Simulation summary

MoTaS3Se (P3m1, No. 156), Mo_Se[0], cell size N_atoms = 24
functional: vdW-DF-C09
electronic density of states near the Fermi level (within about 0.4 eV): 0.452 states/eV per atom

Ni2Al5 (I4/mmm)
functional: PBEsol
electronic density of states near the Fermi level (within about 0.4 eV): 0.343 states/eV per atom

ordered Hf0.25Zr0.5Ti0.25Si (Pm, No. 6), Ti_Zr[0] (site 2 of 2), cell size N_atoms = 32
functional: PBEsol
electronic density of states near the Fermi level (within about 0.4 eV): 0.345 states/eV per atom

ordered Sn0.375Ge0.625 (R3m, No. 160)
functional: r2SCAN
electronic density of states near the Fermi level (within about 0.4 eV): 0.063 states/eV per atom